BEEF-vdW run on Ag4Al2Ga (space group Pm) finished: electronic DOS in a window of about ±0.4 eV centered on the Fermi energy = 0.289 states/eV per atom
GGA-PBEsol run on ordered BaAgCuSe1.5S0.5 (space group Cm) (remark: doubtful: the cell and its end members may not have kept one structure) finished: mixing enthalpy with respect to Cmme BaAgCuSe2 and Cmme BaAgCuS2 = -2.039 meV/atom
r2SCAN meta-GGA run on BaGeOsO6 (space group P312), (11-20) surface, thickness t = 7.7 Å finished: electron affinity χ = 5.01 eV
r2SCAN meta-GGA run on BaSr2IrO6 (space group C2/m) (remark: doubtful: two programs disagree under PBEsol) finished: mixing enthalpy with respect to C2/m Ba3IrO6 and C2/m Sr3IrO6 = 62.04 meV/atom
HISS run on La3ZnIn2 (space group P-3m1), (10-10) surface, 9.4 Å film finished: calculated band-gap energy = 0.00 eV
vdW-DF2 run on KCuCl2, (11-20)-cut slab, ~10 Å thick, indexed on the ordered crystal's axes, outermost K replaced by Rb finished: calculated band-gap energy = 2.84 eV
optB88-vdW run on Pt2AuTe3 (space group P-3m1) (remark: doubtful: it includes the strain energy of another functional's geometry) finished: enthalpy of formation = -0.14 eV/atom
HSE06 hybrid DFT run on ordered HfTa0.5Nb1.5C3 (space group P-3m1), point defect Vac(Nb) (q = 0) (site 1 of 2), 36-atom host supercell finished: electronic DOS in a window of about ±0.4 eV centered on the Fermi energy = 0.215 states/eV per atom